Calculated properties

formula	symmetry	case	theory	remark	result
RuO4 adsorbed on the clean α-MoO3(010) surface	-	coverage 0.77 per nm², intact	HSE06-D3//r²SCAN+rVV10	not checked against measurements	binding energy to the surface (negative if bound) -0.38 eV
gas-phase dissociative ionization e⁻ + CoCl2(NHMe2) → CoCl(NHMe2) + Cl⁺ + 2 e⁻	-	-	PBE0-D3(BJ)//ωB97X-D3(BJ)	not checked against measurements	minimum energy thermochemically required for the reaction at 0 K 16.81 eV
MoCo2B4	Immm, #71	r2SCAN structure, axes a < b < c	r²SCAN	-	average Fermi velocity 4.65 ×10⁵ m/s
bare C54-phase TiSi2(001)	-	C atom (in C4H10Ga; bonded to 2 H, C and Ga) of reacted GaEt3 (split into C4H10Ga (on Si and Ti) and C2H5 (on Si and Ti)), coverage 0.64 per nm²	RPBE ΔSCF on r²SCAN+rVV10 geometries	not checked against measurements; the thin slab distorts; the surface is metastable, as it has a lower form; other products may be lower	core-level C 1s binding-energy shift (relative to C bonded to 2 H, C and Ga in gaseous GaEt3, after adding the adsorbate-free surface's work function) -1.25 eV
the reaction HCl* + O* → OH* + Cl* on Si-terminated tetragonal MoSi2(112)	-	-	harmonic transition-state theory on optB88-vdW//rev-vdW-DF2	the same calculation in rev-vdW-DF2 missed its lab check on barriers; the surface itself rearranges	common logarithm of the rate constant of the forward reaction in s⁻¹ per site, at 200 °C and unit coverages 12.0; common logarithm of the rate constant of the forward reaction in s⁻¹ per site, at 300 °C and unit coverages 11.8; common logarithm of the rate constant of the forward reaction in s⁻¹ per site, at 400 °C and unit coverages 11.8; log₁₀(k_−1/s⁻¹), reverse step, per site with θ = 1 for each reacting adsorbate, T = 300 °C -1.2
C	Fd-3m	Nb on C's site, charge -1, 2 unpaired electrons, no free-carrier scattering	r²SCAN + T-matrix and Boltzmann transport	this method missed its lab check on dopants that give free carriers; leaves out scattering by the defect's spin or reorientation	concentration of defects at which the phonon thermal conductivity at 300 K falls by 10% 1.3e+18 cm⁻³; concentration of defects at which the phonon thermal conductivity at 300 K falls by 50% 1.8e+19 cm⁻³
Si(100)-(2×1), with one F on each dimer atom	-	surface Si atom (bonded to F and 2 Si, and to O of the adsorbate; 1.4 Å below the adsorbate-free surface's top heavy atom; one of 2 alike) beside reacted N2O (split into N2 (with no bond to the surface) and O (on Si)), coverage 0.85 per nm²	PBEsol ΔSCF on r²SCAN+rVV10 geometries	other products may be lower	BE(Si 2p3/2) relative to E_vac of the surface prior to adsorption (single-line experimental calibration) 107.40 eV; Si 2p3/2 relative binding energy (substrate line set to zero) 1.76 eV
3C-SiC	-	Li_Si center	r²SCAN	the spin is unsure	no. of unpaired electrons for defect charge 0 3; no. of unpaired electrons for defect charge -1 2; no. of unpaired electrons for defect charge -2 1; Li local moment for q = 0 (PAW sphere) 0.11 μB; Li local moment for q = -1 (PAW sphere) 0.06 μB; Li local moment for q = -2 (PAW sphere) 0.02 μB